| Crystal | Space group | Case | Functional | Distance from Ni to its nearest atom (in the bulk, charge 0) [Å] | Löwdin charge of Ni (in the bulk, charge 0) [e] | Relaxation volume (in the bulk, charge 0) [Å³] |
|---|---|---|---|---|---|---|
| Si (silicon) | Fd-3m, cubic | Ni interstitial at the 30° Shockley partial dislocation, Burgers vector 1/6⟨112⟩, line along ⟨110⟩, glide plane (111), core structure: glide set, with its core atoms paired along the line, one defect per 15.4 Å of line | DFT (r2SCAN) | 2.29 | 0.51 | 4.3 |